crystal  symmetry  case  functional  remark  result
SrCaHf2O6  P4mm  at the lattice parameters of SrCaTi2O6  r²SCAN  -  mean distance to the nearest neighbour 2.057 Å; mean distance from the Hf site to its 6 nearest neighbours 1.949 Å
TaO2  -  two-dimensional crystal  PBEsol  -  mean distance to the nearest neighbour 2.070 Å; height between the outermost atoms 2.352 Å; lattice constant a 2.951 Å; mean distance from the Ta site to its 6 nearest neighbours 2.070 Å
WSSe  P-6m2  under biaxial strain of +2.4% in the (0001) plane, other dimensions fixed  PBE+D3(BJ)  -  mean distance to the nearest neighbour 2.478 Å; shortest distance from Se to its first shell of neighbours 2.537 Å; longest distance from Se to its first shell of neighbours 2.544 Å
Sn3S5Se  P3m1  +2% axial strain along [11-20] at fixed cross-section  PBE+D3(BJ)  -  mean distance to the nearest neighbour 2.597 Å; shortest distance from Se to its first shell of neighbours 2.686 Å; longest distance from Se to its first shell of neighbours 2.704 Å
PdTaNbSe6  Cm  +1.5% biaxial strain in the (001) plane, other dimensions held  r2SCAN+rVV10  -  mean distance to the nearest neighbour 2.532 Å; shortest distance from Ta to its first shell of neighbours 2.612 Å; longest distance from Ta to its first shell of neighbours 2.731 Å
CoSe  Cmcm  +2% biaxial strain in the (001) plane, other dimensions held  PBE  -  mean distance to the nearest neighbour 2.497 Å; shortest distance from Se to its first shell of neighbours 2.497 Å; longest distance from Se to its first shell of neighbours 2.511 Å
Sn4Ge3  C2/m  +2.4% biaxial strain in the (010) plane, other dimensions held  PBE  -  mean distance to the nearest neighbour 2.938 Å; shortest distance from Sn to its first shell of neighbours 2.968 Å; longest distance from Sn to its first shell of neighbours 3.950 Å
WS2  -  two-dimensional crystal, +1.5% in-plane biaxial strain  LDA  -  mean distance to the nearest neighbour 2.393 Å; height between the outermost atoms 3.084 Å; shortest distance from W to its first shell of neighbours 2.393 Å; longest distance from W to its first shell of neighbours 2.393 Å
Y2GaN3  P3m1  at the lattice parameters of In2GaN3  PBEsol  -  mean distance to the nearest neighbour 2.042 Å; mean distance from the Y site to its 4 nearest neighbours 2.150 Å
MoReS2Se2  P-6m2  under biaxial strain of +3.6% in the (0001) plane, other dimensions fixed  PBE+D3(BJ)  -  mean distance to the nearest neighbour 2.480 Å; shortest distance from Se to its first shell of neighbours 2.530 Å; longest distance from Se to its first shell of neighbours 2.530 Å
BiPS3  -  two-dimensional crystal  PBEsol  -  mean distance to the nearest neighbour 2.346 Å; height between the outermost atoms 4.668 Å; lattice constant a 3.648 Å; lattice constant b 10.80 Å; mean distance from the P site to its 3 nearest neighbours 2.268 Å
Cs2NiO2  I4/mmm  under biaxial strain of -2.4% in the (001) plane, other dimensions fixed  PBEsol  -  mean distance to the nearest neighbour 2.213 Å; shortest distance from Cs to its first shell of neighbours 3.014 Å; longest distance from Cs to its first shell of neighbours 3.021 Å
FeNbO4  Cmcm  at the lattice parameters of FeVO4  PBEsol  -  mean distance to the nearest neighbour 1.846 Å; mean distance from the Nb site to its 4 nearest neighbours 1.846 Å
In2GaP3  Imm2  at the lattice parameters of In2GaAs3  LDA  -  mean distance to the nearest neighbour 2.489 Å; mean distance from the P site to its 4 nearest neighbours 2.554 Å
HfO2  Pa-3  -  PBEsol  doubtful  mean distance to the nearest neighbour 2.093 Å; lattice constant a 5.126 Å; mean distance from the Hf site to its 6 nearest neighbours 2.093 Å
GeScInSe4  I-4m2  under biaxial strain of +3% in the (001) plane, other dimensions fixed  PBEsol  -  mean distance to the nearest neighbour 2.697 Å; shortest distance from Sc to its first shell of neighbours 2.666 Å; longest distance from Sc to its first shell of neighbours 2.819 Å
ordered MoS1.75Se0.25  R3m  at the lattice parameters of Sn4S7Se  PBE  -  mean distance to the nearest neighbour 2.415 Å; mean distance from the Mo site to its 6 nearest neighbours 2.560 Å
tetragonal CaSi2  -  at the lattice parameters of EuSi2  PBE  -  mean distance to the nearest neighbour 2.576 Å; mean distance from the Ca site to its 12 nearest neighbours 3.179 Å
Sn3Si4C5Ge2  Cm  under biaxial strain of -2.4% in the (001) plane, other dimensions fixed  PBEsol  -  mean distance to the nearest neighbour 2.016 Å; shortest distance from C to its first shell of neighbours 1.824 Å; longest distance from C to its first shell of neighbours 2.352 Å
ReMoS4  -  two-dimensional crystal  PBEsol  -  mean distance to the nearest neighbour 2.377 Å; height between the outermost atoms 3.293 Å; lattice constant a 3.082 Å; lattice constant b 5.456 Å; mean distance from the Re site to its 6 nearest neighbours 2.383 Å
ZrW2TiSi4  Pm  +1.5% shear strain between [010] and [001]  PBEsol  -  mean distance to the nearest neighbour 2.510 Å; shortest distance from Zr to its first shell of neighbours 2.562 Å; longest distance from Zr to its first shell of neighbours 2.741 Å
AuLiGa  F-43m  at the lattice parameters of AuZnGa  PBEsol  -  mean distance to the nearest neighbour 2.606 Å; mean distance from the Li site to its 4 nearest neighbours 2.606 Å
TaInSe2  P-6m2  at the lattice parameters of TaInS2  PBE  -  mean distance to the nearest neighbour 2.614 Å; mean distance from the Se site to its 3 nearest neighbours 2.557 Å
ordered Hf0.5Ti0.5Si2  Amm2  +2.4% axial strain along [100] at fixed cross-section  PBEsol  -  mean distance to the nearest neighbour 2.550 Å; shortest distance from Si to its first shell of neighbours 2.427 Å; longest distance from Si to its first shell of neighbours 2.782 Å
TiMoN2  P-6m2  on the lattice of HfMoN2  PBE  -  mean distance to the nearest neighbour 2.213 Å; mean distance from the Ti site to its 6 nearest neighbours 2.245 Å
ordered Ge0.2Si0.8  R3m  under biaxial strain of +2% in the (10-10) plane, other dimensions fixed  PBEsol  -  mean distance to the nearest neighbour 2.386 Å; shortest distance from Ge to its first shell of neighbours 2.400 Å; longest distance from Ge to its first shell of neighbours 2.443 Å
NiCoO2  R-3m  under biaxial strain of +2.25% in the (0001) plane, other dimensions fixed  PBEsol  -  mean distance to the nearest neighbour 1.836 Å; shortest distance from Co to its first shell of neighbours 1.906 Å; longest distance from Co to its first shell of neighbours 1.906 Å
InGaO3  R32  at the lattice parameters of InAlO3  PBEsol  -  mean distance to the nearest neighbour 1.989 Å; mean distance from the Ga site to its 6 nearest neighbours 1.986 Å
Ag2S  Cmcm  +3% uniaxial strain along [100], other dimensions held  PBEsol  -  mean distance to the nearest neighbour 2.430 Å; shortest distance from Ag to its first shell of neighbours 2.385 Å; longest distance from Ag to its first shell of neighbours 2.687 Å
HfNb3N4  Imm2  under biaxial strain of +3% in the (100) plane, other dimensions fixed  r²SCAN  -  mean distance to the nearest neighbour 2.247 Å; shortest distance from Hf to its first shell of neighbours 2.279 Å; longest distance from Hf to its first shell of neighbours 2.302 Å
Zr2HfC3  I4/mmm  at the lattice parameters of Zr2TaC3  PBE  -  mean distance to the nearest neighbour 2.300 Å; mean distance from the Hf site to its 6 nearest neighbours 2.308 Å
WSTe  -  two-dimensional crystal  PBE  -  mean distance to the nearest neighbour 2.538 Å; height between the outermost atoms 3.393 Å; lattice constant a 3.366 Å; mean distance from the W site to its 6 nearest neighbours 2.585 Å